We ran r2SCAN+rVV10 on Ba2ZrS4(001)/AlAs(100) and found that its ideal work of separation (W_sep) is 0.793 J/m2, its shortest interfacial contact distance is 2.27 Å and its dipole potential step across the interface is -2.36 eV.